Computed values

According to DFT-r2SCAN, Mg3Ag in Pmmn has a N_4d(E_F) of Ag in states/(eV·Ag atom) of 0.025.
According to DFT-r2SCAN, YScCr2B8 in P2/m has a N_4d(E_F) of Y in states/(eV·Y atom) of 0.076, a N_3d(E_F) of Sc in states/(eV·Sc atom) of 0.096, a N_3d(E_F) of Cr in states/(eV·Cr atom) of 0.10 and a N_2p(E_F) of B in states/(eV·B atom) of 0.012.
According to DFT-r2SCAN, Mo3NiB3 in Cmcm has a N_4d(E_F) of Mo in states/(eV·Mo atom) of 0.55, a N_3d(E_F) of Ni in states/(eV·Ni atom) of 0.45 and a N_2p(E_F) of B in states/(eV·B atom) of 0.085.
According to DFT-r2SCAN, Hf9Re4Si in P63/mmc has a N_5d(E_F) of Hf in states/(eV·Hf atom) of 0.62, a N_5d(E_F) of Re in states/(eV·Re atom) of 0.44 and a N_3p(E_F) of Si in states/(eV·Si atom) of 0.085.
At the DFT-r2SCAN level, CrAu5 in Amm2 shows a N_3d(E_F) of Cr in states/(eV·Cr atom) of 0.35 and a N_5d(E_F) of Au in states/(eV·Au atom) of 0.072.
According to DFT-r2SCAN, Au4Sn3Bi in Cmmm has a N_5d(E_F) of Au in states/(eV·Au atom) of 0.095, a N_5s(E_F) of Sn in states/(eV·Sn atom) of 0.067, a N_5p(E_F) of Sn in states/(eV·Sn atom) of 0.60, a N_6s(E_F) of Bi in states/(eV·Bi atom) of 0.021 and a N_6p(E_F) of Bi in states/(eV·Bi atom) of 0.70.
According to DFT-r2SCAN, Ti3V2B6 in Cmmm has a N_3d(E_F) of Ti in states/(eV·Ti atom) of 0.59, a N_3d(E_F) of V in states/(eV·V atom) of 1.07 and a N_2p(E_F) of B in states/(eV·B atom) of 0.062.
At the DFT-r2SCAN level, AcRh2Al5 in Immm shows a N_6d(E_F) of Ac in states/(eV·Ac atom) of 0.47, a N_5f(E_F) of Ac in states/(eV·Ac atom) of 0.11, a N_4d(E_F) of Rh in states/(eV·Rh atom) of 0.38 and a N_3p(E_F) of Al in states/(eV·Al atom) of 0.29.
According to DFT-r2SCAN, ordered VW1.5Mo1.5 in Immm has a N_3d(E_F) of V in states/(eV·V atom) of 0.65, a N_5d(E_F) of W in states/(eV·W atom) of 0.29 and a N_4d(E_F) of Mo in states/(eV·Mo atom) of 0.31.
At the DFT-r2SCAN level, SrAu2Al4 in Pnma shows a N_4d(E_F) of Sr in states/(eV·Sr atom) of 0.37, a N_5d(E_F) of Au in states/(eV·Au atom) of 0.057 and a N_3p(E_F) of Al in states/(eV·Al atom) of 0.28.
At the DFT-r2SCAN level, La5Rh3Al2 in I213 shows a N_5d(E_F) of La in states/(eV·La atom) of 1.08, a N_4f(E_F) of La in states/(eV·La atom) of 0.12, a N_4d(E_F) of Rh in states/(eV·Rh atom) of 0.38 and a N_3p(E_F) of Al in states/(eV·Al atom) of 0.68.
According to DFT-r2SCAN, La12Co5Sb in Immm has a N_5d(E_F) of La in states/(eV·La atom) of 0.78, a N_4f(E_F) of La in states/(eV·La atom) of 0.070, a N_3d(E_F) of Co in states/(eV·Co atom) of 0.40, a N_5s(E_F) of Sb in states/(eV·Sb atom) of 0.016 and a N_5p(E_F) of Sb in states/(eV·Sb atom) of 0.15.